When CaPt₂Sb₂ (P2₁/m, no. 11) is calculated with DFT-r2SCAN, the Drude plasma frequency is 3.74 eV, the Fermi velocity vF (rms) is 5.91 ×10⁵ m/s, the ρλ is 21.9 ×10⁻¹⁶ Ω m², the minimum plasma frequency is 2.57 eV, the max. plasma freq. is 4.70 eV and the resistivity–mean free path product along the best axis is 14.8 ×10⁻¹⁶ Ω m².
We ran DFT-r2SCAN on HfPd₄Al₅ (P4/mmm, no. 123) and found that its Drude plasma frequency is 5.51 eV, its Fermi velocity vF (rms) is 7.09 ×10⁵ m/s, its ρλ is 12.1 ×10⁻¹⁶ Ω m², its minimum plasma frequency is 4.95 eV, its max. plasma freq. is 5.77 eV and its resistivity–mean free path product along the best axis is 10.9 ×10⁻¹⁶ Ω m².